Simulation summary

Q: What does r2SCAN meta-GGA give for orthorhombic Be1 Lu1 Na1 Se3 (space group Cmcm, No. 63)?
A: The volume is 23.1 Å³ per atom.

Task: estimate the r2SCAN meta-GGA result for KUO2S (space group P4mm).
Answer: volume 19.6 Å³ per atom